Calculated properties

According to SCC-DFTB (tight binding), 4H-Ag (shear strain of +2.25% between the [1-100] and [0001] directions) has an electronic DOS in a window of about ±0.2 eV centered on the Fermi energy of 0.337 states/eV per atom, a Fermi-surface average of vF of 11.28 10⁵ m/s, an E(ε) − E(0) of 0.127 meV per atom and a shear stress of 0.240 GPa. According to DFT-LDA, platinum nickel germanide (PtNiGe) in I-4m2 has an electronic DOS in a window of about ±0.2 eV centered on the Fermi energy of 0.312 states/eV per atom and a Fermi-surface average of vF of 8.507 10⁵ m/s. According to DFT (PBE), WMo3 in P2/m has an electronic DOS in a window of about ±0.2 eV centered on the Fermi energy of 0.569 states/eV per atom and a Fermi-surface average of vF of 7.107 10⁵ m/s. At the AM05 level, nickel sulfide (NiS) in P4/nmm (P = 2 GPa) shows an electronic DOS in a window of about ±0.2 eV centered on the Fermi energy of 1.061 states/eV per atom and a Fermi-surface average of vF of 3.362 10⁵ m/s. According to LAK, Zr2AsO in R-3m (P = 7.5 GPa) (remark: doubtful: the average over energy may be far from the value at the Fermi level itself, and can even change the other way) has an electronic DOS in a window of about ±0.2 eV centered on the Fermi energy of 0.517 states/eV per atom. At the LDA (VWN) level, Cd5S4Te in R-3m shows an electronic DOS in a window of about ±0.2 eV centered on the Fermi energy of 0.146 states/eV per atom. According to RPBE+SOC, lanthanum scandium tin silicide (La2Sc2SnSi) in I4mm (+1% biaxial strain parallel to (001)) has an electronic DOS in a window of about ±0.2 eV centered on the Fermi energy of 1.362 states/eV per atom. At the DFT-LDA level, rubidium cadmium hafnium selenide (Rb2CdHfSe4) in P-6m2 shows an electronic DOS in a window of about ±0.2 eV centered on the Fermi energy of 0.524 states/eV per atom. According to WC, an atomically thin sheet of HfSnSe2Te2 has an electronic DOS in a window of about ±0.2 eV centered on the Fermi energy of 0.269 states/eV per atom. At the AM05 level, Nb3Mo3C4 in P4mm (at 2.5 GPa) shows an electronic DOS in a window of about ±0.2 eV centered on the Fermi energy of 0.475 states/eV per atom. At the DFT (PBEsol) level, TaWS2Se2 in P-6m2 shows an electronic DOS in a window of about ±0.2 eV centered on the Fermi energy of 0.450 states/eV per atom. According to DFT (r2SCAN), niobium cadmium phosphide (Nb2Cd3P4) in P-43m has an electronic DOS in a window of about ±0.2 eV centered on the Fermi energy of 0.630 states/eV per atom. According to r2SCAN+rVV10, TaNb5 in P2/m has an electronic DOS in a window of about ±0.2 eV centered on the Fermi energy of 1.309 states/eV per atom. At the DFT (PBEsol) level, a sheet of MoSeTe (+4.5% biaxial strain in its plane) (remark: doubtful) shows an electronic DOS in a window of about ±0.2 eV centered on the Fermi energy of 0.292 states/eV per atom. According to DFT (PBEsol), MnSiSb2 in P3m1 has an electronic DOS in a window of about ±0.2 eV centered on the Fermi energy of 0.470 states/eV per atom, a Fermi-surface average of vF of 4.226 10⁵ m/s, a near-EF spin polarization of -37.88 % and a largest on-site spin moment of 3.275 μ_B. According to DFT (PBE), lanthanum gold silicide (LaAuSi) in I4_1md (fixed LaNiSi cell) has an electronic DOS in a window of about ±0.2 eV centered on the Fermi energy of 0.678 states/eV per atom. According to DFT (PBE), SnAl2 intermetallic in Immm (-0.8% biaxial strain parallel to (010)) has an electronic DOS in a window of about ±0.2 eV centered on the Fermi energy of 0.448 states/eV per atom, a Fermi-surface average of vF of 13.93 10⁵ m/s and a mean in-plane normal stress in the tension-positive convention of -1.010 GPa. At the DFT-LDA level, Ge2Ga2Te5 in P-3m1 shows an electronic DOS in a window of about ±0.2 eV centered on the Fermi energy of 0.377 states/eV per atom. At the DFT-LDA level, Ti4NbC2N3 in R3m shows an electronic DOS in a window of about ±0.2 eV centered on the Fermi energy of 0.390 states/eV per atom. At the DFT (PBE) level, Mn in Im-3m shows an electronic DOS in a window of about ±0.2 eV centered on the Fermi energy of 2.169 states/eV per atom, a Fermi-surface average of vF of 3.131 10⁵ m/s, a G_VRH of 61.42 GPa, a VRH-averaged elastic modulus E of 171.7 GPa, a single-crystal elastic constant C11 of 306.5 GPa and a single-crystal elastic constant C12 of 266.3 GPa. As measured, Mn (complex cubic, I-43m) has a Young's modulus of 191 GPa (polycrystal). As measured, Mn (α, I-43m) has a shear modulus of 79.5 GPa. According to DFT (PBE), B2 TaMo (+0.5% biaxial strain parallel to (111)) has an electronic DOS in a window of about ±0.2 eV centered on the Fermi energy of 0.636 states/eV per atom, a Fermi-surface average of vF of 7.443 10⁵ m/s, an E(ε) − E(0) of 0.651 meV per atom and a mean in-plane normal stress in the tension-positive convention of 1.373 GPa. According to DFT (PBEsol), Mo2GaC MAX phase in P6_3/mmc (-2.4% strain applied along the [1-100] axis) has an electronic DOS in a window of about ±0.2 eV centered on the Fermi energy of 0.544 states/eV per atom, an E(ε) − E(0) of 4.981 meV per atom and a stress along the uniaxial loading direction (positive for tension) of -5.364 GPa. According to AM05, Mg3B5C in Amm2 (-1.2% biaxial strain in the (010) plane) has an electronic DOS in a window of about ±0.2 eV centered on the Fermi energy of 0.153 states/eV per atom. At the AM05 level, γ''-FeN (+1.5% biaxial strain parallel to (001)) shows an electronic DOS in a window of about ±0.2 eV centered on the Fermi energy of 0.696 states/eV per atom and a Fermi-surface average of vF of 3.474 10⁵ m/s.